Computed values

crystal	symmetry	system	functional	result
H2InI2Br3	P1	-	PBEsol+D3(BJ)	electron effective mass 0.61 electron masses
SrCdSn2P4	I-4	-	PET-OMat-S (machine-learned potential)	formation energy -0.25 eV per atom
LiCu3	Pm-3m	+2.4% shear strain between [110] and [001]	PBEsol	density of states within about 0.2 eV of the Fermi level 0.344 states/eV per atom; energy relative to the unstrained cell 1.324 meV/atom; shear stress 1.614 GPa
L12 TiIr3	-	P = 5 GPa	CHGNet 0.3.0 (machine-learned potential)	lowest optical phonon at the zone centre (negative if imaginary) 71.29 cm⁻¹